Simulation summary

a Ge vacancy near the interface of SiO2 on Si0.75Ge0.25(110) strained to Si, 2.8 Å into the Si0.75Ge0.25 from interface 1, at a site bonded to 4 Si by hybrid DFT (HSE06) (remark: one site in one model; a metastable level; the defect moves or rebonds away from this site; a nearby site is lower; a lower state of another sort isn't counted; this method missed its lab check) → +2/+1 CTL relative to the Si₀.₇₅Ge₀.₂₅ VBM 0.02 eV, trap level (+2/+1) below EC of Si₀.₇₅Ge₀.₂₅ 0.87 eV, Fermi level above the amorphous SiO₂ VBM at which charge states +2 and +1 have equal formation energy 3.84 eV, conduction band minimum of amorphous SiO₂ minus the (+2/+1) charge transition level 3.63 eV
B on Si's site with added H near the interface of pseudomorphic Si0.75Ge0.25 on Si(001), 3.4 Å from interface 1 on the Si₀.₇₅Ge₀.₂₅ side by DFT (r2SCAN) (remark: one site in one model; a metastable level in HSE06; the passivant doesn't stay bonded at the defect; its rebonding leaves an atom further out short of a bond; the same calculation in HSE06 missed its lab check) → -1/-2 CTL relative to the Si₀.₇₅Ge₀.₂₅ VBM 0.22 eV